Computed values

With HSE06+SOC, we obtain for free carriers (electrons) in monoclinic Sr2AgAuO4 [C2/m] a Seebeck coefficient at 300 K (doping 1e+18 per cm³) of -613 μV/K, a Seebeck coefficient at 300 K (doping 1e+19 per cm³) of -415 μV/K, a Seebeck coefficient at 300 K (doping 1e+20 per cm³) of -221 μV/K and a Seebeck coefficient at 300 K (doping 1e+21 per cm³) of -65 μV/K.
With r²SCAN+SOC, we obtain for free carriers (electrons) in tetragonal Pt3Sb [I4/mmm] (remark: The undoped crystal's own electrons and holes change the coefficient by 10 μV/K or more up to 10²¹ per cm³ at 300 K, up to 10²¹ at 600 K and up to 10²¹ at 900 K, and the second set's often at heavier doping and lower temperature too. Those values hang on the overlap, and on giving electrons and holes the same relaxation time. HSE06 gives these bands no gap) a Seebeck coefficient at 300 K (doping 1e+18 per cm³) of -7 μV/K, a Seebeck coefficient at 300 K (doping 1e+19 per cm³) of -6 μV/K, a Seebeck coefficient at 300 K (doping 1e+20 per cm³) of -6 μV/K and a Seebeck coefficient at 300 K (doping 1e+21 per cm³) of -3 μV/K.
Calculations on holes in WSeS [P-3m1] with r²SCAN+SOC (remark: The undoped crystal's own electrons and holes change the coefficient by 10 μV/K or more up to 10¹⁸ per cm³ at 900 K, and the second set's often at heavier doping and lower temperature too. Those values hang on the gap, and on giving electrons and holes the same relaxation time. r2SCAN usually makes a gap too narrow. HSE06 gives these bands a gap of 1.33 eV) yield a Seebeck coefficient at 300 K (doping 1e+18 per cm³) of 464 μV/K, a Seebeck coefficient at 300 K (doping 1e+19 per cm³) of 270 μV/K, a Seebeck coefficient at 300 K (doping 1e+20 per cm³) of 103 μV/K and a Seebeck coefficient at 300 K (doping 1e+21 per cm³) of 35 μV/K.
With HSE06+SOC, we obtain for holes in rhombohedral ordered GeSe0.5S0.5 [R3m] a Seebeck coefficient at 300 K (doping 1e+18 per cm³) of 453 μV/K, a Seebeck coefficient at 300 K (doping 1e+19 per cm³) of 258 μV/K, a Seebeck coefficient at 300 K (doping 1e+20 per cm³) of 92 μV/K and a Seebeck coefficient at 300 K (doping 1e+21 per cm³) of 19 μV/K.